Calculated properties

Measurements on unstrained ZrSi (phase not stated) find a band gap of 0 eV (metallic, no gap).
Task: estimate the HSE06 hybrid DFT result for β-zirconium monosilicide (Cmcm) (uniaxial strain ∥ [100]: +2.25%).
Answer: theoretical band gap 0.00 eV

Q: What does HSE06 hybrid DFT give for Hf2Au4Cd3 (P-3m1)?
A: The theoretical band gap is 0.00 eV.

Task: estimate the HSEsol result for HfZr3Pb2As2 (P3m1).
Answer: theoretical band gap 0.00 eV

Task: estimate the HISS result for LaAu2Si2 (P4/nmm) (fixed UAu2Si2 cell).
Answer: theoretical band gap 0.00 eV

Task: estimate the HSE06 hybrid DFT result for Si6CSn4Ge (P1).
Answer: theoretical band gap 0.36 eV

Q: What does HSE06+D3(BJ) give for Hf3Ti2S5Se5 (Cm) (-1% biaxial strain in the (010) plane)?
A: The theoretical band gap is 0.68 eV.

Q: What does revPBE0 give for C4H5ClN2O4 (P21/c) (P = 1.5 GPa)?
A: The theoretical band gap is 5.56 eV.

Q: What does LDA (VWN) give for LiNbFeSn (F-43m) (+1% biaxial strain in the (001) plane, other dimensions held)?
A: The theoretical band gap is 0.61 eV.

Q: What does evGW@r²SCAN give for K3AsS4 (potassium thioarsenate) (I-42m)?
A: The theoretical band gap is 5.42 eV.

Task: estimate the HSE06 hybrid DFT result for Ba3GeAlSn2 (Imm2) (uniaxial strain ∥ [100]: -3%).
Answer: theoretical band gap 0.00 eV

Q: What does r²SCAN+D4 give for C6H8As2 (P21/c)?
A: The theoretical band gap is 1.32 eV.

Q: What does evGW@r²SCAN give for CuHg2AlTe4 (Pmn21) (uniaxial strain ∥ [100]: -2%)?
A: The theoretical band gap is 0.59 eV.